conversion of adsorbed RhCl3 and adsorbed hydrogen into adsorbed RhCl2 and adsorbed HCl on Rh(111)
functional: harmonic transition-state theory on RPBE//rev-vdW-DF2
remark: only an estimate, as no saddle converged
log₁₀(k1/s⁻¹), forward step, per site with θ = 1 for each adsorbed reactant, T = 200 °C: 3.2
log₁₀(k1/s⁻¹), forward step, per site with θ = 1 for each adsorbed reactant, T = 300 °C: 5.1
log₁₀(k1/s⁻¹), forward step, per site with θ = 1 for each adsorbed reactant, T = 400 °C: 6.5
log10 of the reverse rate constant in s⁻¹ at 300 °C, per site at unit coverages: 12.9

cyclo[C(CH2CH3)CH2CH2CH2CH]* → cyclo[C(CH2CH3)CH2CH2CHCH]* + H* on Al/Co-terminated CoAl(110)
functional: harmonic transition-state theory on r2SCAN+rVV10//rev-vdW-DF2
remark: the same calculation in rev-vdW-DF2 missed its lab check on barriers; the slab's lower magnetic state isn't used
log₁₀ of the forward rate constant kf (s⁻¹) at 200 °C: 11.9
log₁₀ of the forward rate constant kf (s⁻¹) at 300 °C: 12.1
log₁₀ of the forward rate constant kf (s⁻¹) at 400 °C: 12.2
log10 of the reverse rate constant in s⁻¹ at 300 °C, per site at unit coverages: 6.3
log10 of the reactive uptake coefficient per gas-surface collision at T = 300 °C: 0.0

SiH3N(CH3)2_ads → SiH2N(CH3)2_ads + H_ads on silicon-terminated TiSi2(111) with the C54 structure
functional: harmonic transition-state theory on rev-vdW-DF2
remark: this method missed its lab check on barriers
log₁₀ of the forward rate constant kf (s⁻¹) at 200 °C: 12.9
log₁₀ of the forward rate constant kf (s⁻¹) at 300 °C: 12.9
log₁₀ of the forward rate constant kf (s⁻¹) at 400 °C: 12.9
log10 of the reverse rate constant in s⁻¹ at 300 °C, per site at unit coverages: 8.8
log10 of the reactive uptake coefficient per gas-surface collision at T = 300 °C: 0.0

the reaction Ru(C2H5)(CO)2* → Ru(C2H5)(CO)* + CO* on Ru(0001)
functional: harmonic transition-state theory on optB88-vdW//rev-vdW-DF2
remark: the same calculation in rev-vdW-DF2 missed its lab check on barriers
log₁₀ of the forward rate constant kf (s⁻¹) at 200 °C: 10.3
log₁₀ of the forward rate constant kf (s⁻¹) at 300 °C: 10.7
log₁₀ of the forward rate constant kf (s⁻¹) at 400 °C: 11.0
log10 of the reverse rate constant in s⁻¹ at 300 °C, per site at unit coverages: 10.0

SiCl3CH3_ad → SiCl2CH3_ad + Cl_ad on RhSi(011) (MnP-type, Si-terminated, axes b < a < c)
functional: harmonic transition-state theory on r2SCAN+rVV10//rev-vdW-DF2
remark: the same calculation in rev-vdW-DF2 missed its lab check on barriers
log₁₀ of the forward rate constant kf (s⁻¹) at 200 °C: 0.0
log₁₀ of the forward rate constant kf (s⁻¹) at 300 °C: 2.2
log₁₀ of the forward rate constant kf (s⁻¹) at 400 °C: 3.7
log10 of the reverse rate constant in s⁻¹ at 300 °C, per site at unit coverages: -7.8
log10 of the reactive uptake coefficient per gas-surface collision at T = 300 °C: -9.6

reaction Ir(cyclo[CCH2CH2CHCHCH2CH2CH])(MeCp)* → Ir(MeCp)* + cyclo[CCH2CH2CHCHCH2CH2CH]* on Ir(111)
functional: harmonic transition-state theory on RPBE//rev-vdW-DF2
remark: only an estimate, as no saddle converged
log₁₀ of the forward rate constant kf (s⁻¹) at 200 °C: -1.9
log₁₀ of the forward rate constant kf (s⁻¹) at 300 °C: 0.9
log₁₀ of the forward rate constant kf (s⁻¹) at 400 °C: 2.9
log10 of the reverse rate constant in s⁻¹ at 300 °C, per site at unit coverages: -4.7

decomposition of SiHF* into SiF* and H* over the Mo/Si-terminated (110) facet of MoSi2 in its tetragonal phase
functional: harmonic transition-state theory on rev-vdW-DF2
remark: this method missed its lab check on barriers
log₁₀ of the forward rate constant kf (s⁻¹) at 200 °C: 6.6
log₁₀ of the forward rate constant kf (s⁻¹) at 300 °C: 7.8
log₁₀ of the forward rate constant kf (s⁻¹) at 400 °C: 8.6
log10 of the reverse rate constant in s⁻¹ at 300 °C, per site at unit coverages: 7.8

the reaction CH3CH(O)CHN(CH2)CH2* → CH3CHCHN(CH2)CH2* + O* on Si-terminated NiSi2(111)
functional: harmonic transition-state theory on optB88-vdW//rev-vdW-DF2
remark: the same calculation in rev-vdW-DF2 missed its lab check on barriers
log₁₀ of the forward rate constant kf (s⁻¹) at 200 °C: 3.0
log₁₀ of the forward rate constant kf (s⁻¹) at 300 °C: 4.9
log₁₀ of the forward rate constant kf (s⁻¹) at 400 °C: 6.2

the reaction NH3* → NH2* + H* on Si-terminated IrSi(011) (axes b < a < c)
functional: harmonic transition-state theory on r2SCAN+rVV10//rev-vdW-DF2
remark: the same calculation in rev-vdW-DF2 missed its lab check on barriers
log₁₀ of the forward rate constant kf (s⁻¹) at 200 °C: 6.1
log₁₀ of the forward rate constant kf (s⁻¹) at 300 °C: 7.2
log₁₀ of the forward rate constant kf (s⁻¹) at 400 °C: 8.0
log10 of the reverse rate constant in s⁻¹ at 300 °C, per site at unit coverages: 4.9
log10 of the reactive uptake coefficient per gas-surface collision at T = 300 °C: 0.0

decomposition of surface-bound SiHCH3 to surface-bound SiCH3 and hydrogen adatom on Co(0001)
functional: harmonic transition-state theory on rev-vdW-DF2
remark: this method missed its lab check on barriers
log₁₀ of the forward rate constant kf (s⁻¹) at 200 °C: 12.8
log₁₀ of the forward rate constant kf (s⁻¹) at 300 °C: 12.8
log₁₀ of the forward rate constant kf (s⁻¹) at 400 °C: 12.8
log10 of the reverse rate constant in s⁻¹ at 300 °C, per site at unit coverages: 11.2

the reaction Ni(EtCp)2* → Ni(cyclo[C(CHCH3)CHCHCHCH])(EtCp)* + H* on Ni/Si-terminated NiSi(111)
functional: harmonic transition-state theory on r2SCAN+rVV10//rev-vdW-DF2
remark: the same calculation in rev-vdW-DF2 missed its lab check on barriers
log₁₀ of the forward rate constant kf (s⁻¹) at 200 °C: 4.3
log₁₀ of the forward rate constant kf (s⁻¹) at 300 °C: 6.0
log₁₀ of the forward rate constant kf (s⁻¹) at 400 °C: 7.2
log10 of the reverse rate constant in s⁻¹ at 300 °C, per site at unit coverages: -10.3
log10 of the reactive uptake coefficient per gas-surface collision at T = 300 °C: 0.0

conversion of adsorbed C2H2 and adsorbed oxygen into adsorbed CHC and adsorbed OH on Mo(321)
functional: harmonic transition-state theory on RPBE//rev-vdW-DF2
log₁₀(k1/s⁻¹), forward step, per site with θ = 1 for each adsorbed reactant, T = 200 °C: -2.0
log₁₀(k1/s⁻¹), forward step, per site with θ = 1 for each adsorbed reactant, T = 300 °C: 0.6
log₁₀(k1/s⁻¹), forward step, per site with θ = 1 for each adsorbed reactant, T = 400 °C: 2.5
log10 of the reverse rate constant in s⁻¹ at 300 °C, per site at unit coverages: 4.1